Computed values

double perovskite MgBa$_{2}$TeO$_{6}$ by SevenNet-l3i5 (machine-learned potential) => bulk elastic modulus 106 GPa
PdNi3SiGe3 (Pm) by optB86b-vdW (remark: doubtful: it includes the strain energy of another functional's geometry) => E$_{f}$ -0.4 eV atom⁻¹
monoclinic ZrMo$_{2}$O$_{8}$ (C2/c, monoclinic), biaxially strained by -1.5% in the (010) plane by SCAN => calculated smallest direct gap 3.336 eV
LaRu2FeO6 (R3) by DFT (PBEsol) => density of states N(E) averaged over approximately E$_{F}$ ± 0.2 eV 0.529 states/eV per atom, spin polarization P close to the Fermi level 68.64 %, maximum spin magnetic moment on a single atom 3.602 Bohr magnetons